crystal; system; functional; remark; Hf 4f7/2 binding energy shift relative to the substrate peak [eV]
hydroxylated monoclinic HfO₂(-111) surface (2.3 terminal OH/nm², 2.3 bridging OH/nm²); "surface Hf atom (bonded to 6 O, and to Br of the adsorbate; 1.6 Å below the adsorbate-free surface's top heavy atom; one of 3 alike) beside intact adsorbed HfBr4, surface coverage 0.76 nm⁻²"; PBEsol ΔSCF on r²SCAN+rVV10 geometries; "its lab check passed, but had no case like this; at best metastable, as a reacted form is lower; a bond of the surface opens; less sure for a transition metal in a compound"; 0.12